Simulation summary

Calculations on a Sn_i[0] center in ordered Sn0.2Si0.8C (space group Cm) (30-atom cell, from the pure elements) with DFT-PBEsol yield an E_f of 11.7 eV.